First-principles data

Within CCSD(T) with measured sublimation enthalpies, the reaction RuCp2(g) → Ru(s) + 5 C2H2(g) is found to have a ΔrH(298 K) of 9.60 eV.
Within ωB97M-V with measured sublimation enthalpies, the reaction Mo((CH3)3CN)2Cl2(g) + CH3CH2OH(g) → Mo(s) + 2 CH3C(CH3)NH(g) + CH3CHO(g) + C2H4(g) + 2 HCl(g) (remark: this method missed its lab check) is found to have a ΔrH(298 K) of 2.24 eV.
the reaction 1/2 [RhCl(PF3)2]2(g) + 1/3 AlH3(N(CH3)3)(g) → Rh(s) + 1/3 AlCl3(g) + 1/3 N(CH3)3(g) + 2 PF3(g) + 1/2 H2(g) was studied in ωB97M-V with measured sublimation enthalpies (remark: this method missed its lab check), where its ΔrH(298 K) equals -0.43 eV.